Computed values

(101) surface of α-cristobalite SiO$_{2}$ with OCH$_{3}$ at a coverage of 4.9 nm⁻², surface O atom (bonded to H and Si; donating an H bond to S; 1.3 Å below the adsorbate-free surface's top heavy atom) beside reacted EtSH (split into C3H8S (with CH3 from the slab, with no bond to the surface) and H (on O)), coverage 0.61 per nm² by r²SCAN on r²SCAN+rVV10 geometries (remark: other products may be lower) -> ground-state Bader charge of O -1.49 e, Q$_{Bader}$ of O (final state, incl. core-hole charge) -0.87 e
hydroxylated anatase TiO2(001), with 4.7 terminal OH per nm², O atom (bonded to C, and to Ti of the surface) of intact adsorbed MeCHO, coverage 0.78 per nm² by r²SCAN on r²SCAN+rVV10 geometries (remark: the real surface's full reconstruction is left out; at best metastable, as a reacted form is lower) -> ground-state Bader charge of O -1.18 e
monoclinic ZrO$_{2}$, carbon substituting for oxygen complexed with interstitial hydrogen, charge +3, on the O site with 3 Zr at 2.05 to 2.16 Å by r2SCAN -> net atomic charge from Bader analysis for one O atom 2.0 Å from the center of the defect -1.22 e, net atomic charge from Bader analysis for one O atom 2.2 Å from the center of the defect -1.25 e, net atomic charge from Bader analysis for one Zr atom 2.3 Å from the center of the defect 2.53 e, net atomic charge from Bader analysis for one O atom 2.5 Å from the center of the defect -1.36 e, net atomic charge from Bader analysis for one O atom 2.6 Å from the center of the defect -1.35 e, net atomic charge from Bader analysis for one O atom 2.7 Å from the center of the defect -1.32 e
C-type Y$_{2}$O$_{3}$, germanium substituting for yttrium complexed with a vacant yttrium site, charge -2, on the Y site with 6 O at 2.28 Å and the Y site with 6 O at 2.25 to 2.33 Å, atom: O with 1 Ge at 1.80 Å and 2 Y at 2.28 to 2.36 Å, 1.8 Å from the defect by r2SCAN -> ground-state Bader charge of O -1.35 e, defect-induced change in the Bader charge on oxygen 0.12 e